Calculated properties

[TPSS] WCrTi4N6 (#12) (remark: doubtful: it includes the strain energy of another functional's geometry): energy of mixing ΔE_mix (reference states: Ti2CrN3 and Ti2WN3, both in space group Immm) = 0.581 meV/atom
[r2SCAN+rVV10] I-WCu2S4 (#121), freestanding sheet, 1 layer: ionization potential (IP) = 5.87 eV